According to ωB97X-D3(BJ), gas-phase ligand exchange between ScBr3 and AlH(CH3)2 to form ScHBr2 and Al(CH3)2Br has a length of the new scandium–hydrogen bond in the first reaction product of 1.78 Å, a Mayer bond order of the first product's new scandium–hydrogen bond of 0.97, a net atomic charge of Sc in the first product by Hirshfeld partitioning of 0.65 e, an Al-Br bond length in the second product (bond formed by the reaction) of 2.27 Å, a Mayer bond order of the new Al-Br bond in the second product of 1.12 and a Hirshfeld charge of the aluminum atom in the second product of 0.55 e.